Within r2SCAN+D3(BJ), ordered PtS0.5Se1.5 [Cm, no. 8] (at 4 GPa) is found to have a longest Pt bond length in the first coordination shell of 2.508 Å and a volumetric change of -9.042 %.
Within r²SCAN, TiPt4Al [Cmmm, no. 65] (+2% biaxial strain in the (001) plane) is found to have a longest Pt bond length in the first coordination shell of 3.086 Å and a (001) out-of-plane strain of -2.787 %.
MnP-type PtGe (+3% biaxial strain in the (001) plane) was studied in r²SCAN, where its longest Pt bond length in the first coordination shell equals 3.050 Å and its (001) out-of-plane strain equals -2.934 %.
TaPt2 [Cmcm, no. 63] (+1.5% uniaxial strain along [100]) was studied in PBEsol, where its longest Pt bond length in the first coordination shell equals 3.111 Å and its average transverse strain equals -0.442 %.
Pt5Pd [Cmmm, no. 65] was studied in r²SCAN, where its longest Pt bond length in the first coordination shell equals 2.810 Å.
Within PBEsol, Ta6NiPt3 [Amm2, no. 38] (-1.5% biaxial strain in the (100) plane) is found to have a longest Pt bond length in the first coordination shell of 3.285 Å and a (100) out-of-plane strain of 1.243 %.
Within r²SCAN, Nb2PtAl3 [Cmmm, no. 65] (+1% biaxial strain in the (001) plane) is found to have a longest Pt bond length in the first coordination shell of 2.960 Å and a (001) out-of-plane strain of -1.129 %.
SrPtO3 [Imma] (+2% biaxial strain in the (100) plane) was studied in HSE06, where its longest Pt bond length in the first coordination shell equals 2.067 Å and its (100) out-of-plane strain equals -1.588 %.
MoPt2-type VPt2 was studied in r²SCAN, where its longest Pt bond length in the first coordination shell equals 2.842 Å.
Within r²SCAN, ordered Ta0.5Nb0.5Pt [C2/m, no. 12] (+2.4% biaxial strain in the (001) plane) is found to have a longest Pt bond length in the first coordination shell of 2.956 Å and a (001) out-of-plane strain of -1.727 %.
Within r²SCAN, ordered Ta0.5Nb0.5PtPd4 [C2/m, no. 12] (+3% uniaxial strain along [100]) is found to have a longest Pt bond length in the first coordination shell of 2.824 Å and an average transverse strain of -1.080 %.
Within HSE06, Na2PtSe2 [Cmc21] is found to have a longest Pt bond length in the first coordination shell of 2.473 Å.
PtSBr2 [P21/m, no. 11] (+2% biaxial strain in the (100) plane) was studied in r2SCAN+rVV10, where its longest Pt bond length in the first coordination shell equals 2.502 Å and its (100) out-of-plane strain equals -2.483 %.
MgMnPt2 [Pmmm, no. 47] (at 4.5 GPa) was studied in r²SCAN, where its longest Pt bond length in the first coordination shell equals 2.911 Å and its volumetric change equals -2.689 %.
PtPd2 [Cmcm, no. 63] was studied in r²SCAN, where its longest Pt bond length in the first coordination shell equals 2.801 Å.
Pt2InF8 [C2/m, no. 12] (+1% biaxial strain in the (010) plane) was studied in r²SCAN, where its longest Pt bond length in the first coordination shell equals 2.029 Å.